Computed values

compound & symmetry & case & functional & remark & theoretical energy gap [eV] \\
\hline
orthorhombic nickel diselenide(001) surface & - & 5.4 Å film & DFT (r2SCAN) & - & 0.0 \\
AuSnSb & P213 & - & TM & - & 0.0 \\
Ta5W4Al & P4/mmm & (101) surface, 9.6 Å film & HSE12s & - & 0.0 \\
Cs$_{2}$GeI$_{4}$ & I4/mmm & - & DFT (r2SCAN) & - & 1.1 \\
BaPtTe & P63/mmc & (11-20) surface, 9.2 Å film & hybrid DFT (HSE06) & - & 0.3 \\
Ta$_{2}$RuSi$_{2}$(100) surface & C2/m & 8.6 Å film & DFT (LDA) & - & 0.0 \\
MnRhCl$_{6}$ & C2 & 2D slab, 1 layer & PBEsol+DMFT & - & 0.5 \\
Ti$_{3}$MoGa$_{2}$(110) surface & P4/mmm & 6.8 Å film & DFT (r2SCAN) & - & 0.0 \\
orthorhombic YMn4Si2 & Cmmm & - & HISS & - & 0.0 \\
CrAsTe(001) surface & P2$_{1}$3 & 6.3 Å film & HISS & doubtful: the k-points may have missed a band edge, or a crossing of bands & 0.9 \\
Y$_{2}$SnC(11$\bar{2}$0) surface & R$\bar{3}$m & 5.4 Å film & DFT (LDA) & - & 0.0 \\
WTaMoRu5 & Cm & - & hybrid DFT (HSE06) & - & 0.0 \\